Computed values

According to r2SCAN+rVV10, ZrTiTe₆ (Pm) has a G-modulus of 19 GPa and a Young's modulus (Y) of 48 GPa.

At the r²SCAN level, CdZnO₂ (Pna2₁) shows a G-modulus of 27 GPa and a Young's modulus (Y) of 75 GPa.

According to r2SCAN+rVV10, niobium oxydichloride (C2) has a G-modulus of 25 GPa and a Young's modulus (Y) of 61 GPa.

At the r2SCAN+rVV10 level, Ba₃La₂Ge₂Se₄ (P6₃/mmc) shows a G-modulus of 26 GPa and a Young's modulus (Y) of 67 GPa.

According to r2SCAN+rVV10, Mg2Be8Se7S3 (P-4m2) has a G-modulus of 45 GPa and a Young's modulus (Y) of 113 GPa.

At the r²SCAN level, Sc3BiSb2 (P-3m1) shows a G-modulus of 39 GPa and a Young's modulus (Y) of 98 GPa.

According to r2SCAN+rVV10, MoNO₂F₅ (P1) has a G-modulus of 9 GPa and a Young's modulus (Y) of 22 GPa.

According to r²SCAN, TaNb₂Sn (Ama2) has a G-modulus of 37 GPa and a Young's modulus (Y) of 105 GPa.

At the r2SCAN+rVV10 level, monoclinic MnSb₂S₄ shows a G-modulus of 12 GPa and a Young's modulus (Y) of 31 GPa.

At the r2SCAN+rVV10 level, Sc₂GeTe (R-3m) shows a G-modulus of 47 GPa and a Young's modulus (Y) of 116 GPa.

At the r²SCAN level, CuCr2Te4 (Fd-3m) shows a G-modulus of 23 GPa and a Young's modulus (Y) of 61 GPa.

At the r2SCAN+rVV10 level, AgTe (Pbca) shows a G-modulus of 13 GPa and a Young's modulus (Y) of 36 GPa.

According to r²SCAN, ScZrV₂O₆ (R3) has a G-modulus of 84 GPa and a Young's modulus (Y) of 220 GPa.

At the r²SCAN level, CsMg5ZnAl5Te14 (P1) shows a G-modulus of 14 GPa and a Young's modulus (Y) of 36 GPa.

According to r²SCAN, Li6MgCl8 (P-42m) has a G-modulus of 8 GPa and a Young's modulus (Y) of 22 GPa.

According to r2SCAN+rVV10, MgCdSb₄ (C2) has a G-modulus of 15 GPa and a Young's modulus (Y) of 40 GPa.

According to r2SCAN+U, Rb₄FeCrO₈ (Cm) has a G-modulus of 9 GPa and a Young's modulus (Y) of 25 GPa.

According to PBEsol, Ni₂InP (Pmmn) has a G-modulus of 45 GPa and a Young's modulus (Y) of 122 GPa.

According to r²SCAN, KSnS₂Cl (Pnma) has a G-modulus of 17 GPa and a Young's modulus (Y) of 42 GPa.

According to r²SCAN, Sc₂ZrNbN₄ (R-3m) has a G-modulus of 171 GPa and a Young's modulus (Y) of 419 GPa.

At the r²SCAN level, LuIr₃Si₇ (R-3c) shows a G-modulus of 133 GPa and a Young's modulus (Y) of 324 GPa.

At the PBEsol level, ThPt₃Be (P4mm) shows a G-modulus of 65 GPa and a Young's modulus (Y) of 175 GPa.

According to r²SCAN, CoPTe (P2₁3) has a G-modulus of 105 GPa and a Young's modulus (Y) of 247 GPa.

According to r2SCAN+rVV10, TlSbSe₂ (R-3m) has a G-modulus of 24 GPa and a Young's modulus (Y) of 61 GPa.

At the r²SCAN level, Fe7Ni8Ga (I4/mmm) shows a G-modulus of 79 GPa and a Young's modulus (Y) of 209 GPa.

At the r²SCAN level, Au₄Be₃ (I4/mmm) shows a G-modulus of 42 GPa and a Young's modulus (Y) of 115 GPa.

According to r²SCAN, Hf₃SnO₈ (P2) has a G-modulus of 82 GPa and a Young's modulus (Y) of 216 GPa.

According to r2SCAN+U, SrLa₂MoO₆ (P2₁/c) has a G-modulus of 50 GPa and a Young's modulus (Y) of 133 GPa.

According to r2SCAN+rVV10, zirconium mononitride (P-3m1) has a G-modulus of 158 GPa and a Young's modulus (Y) of 395 GPa. In the lab, ZrN (NaCl type, Fm-3m) shows a shear modulus of 159 GPa. In the lab, ZrN (fcc, Fm-3m) shows a Young's modulus of 510 GPa.

At the PBEsol level, YSc₃ (Cmcm) shows a G-modulus of 27 GPa and a Young's modulus (Y) of 69 GPa.

According to r²SCAN, CdZnSbAs (P2₁/c) has a G-modulus of 29 GPa and a Young's modulus (Y) of 74 GPa.

According to r²SCAN, Pd3PtZn4 (I4/mmm) has a G-modulus of 64 GPa and a Young's modulus (Y) of 172 GPa.